{"compound": "[WOF3(OH)2]²⁻ dianion in the aqueous phase", "system": "six-coordinate octahedral, total spin 1/2", "method": "ωB97M-V/SMD//B3LYP-D4 with no outer waters", "lowest Wiberg bond order from W to F": 0.41, "highest Wiberg bond order from W to F": 0.47, "Wiberg bond order from W to oxo": 1.63, "Wiberg bond order from W to hydroxide": 0.66}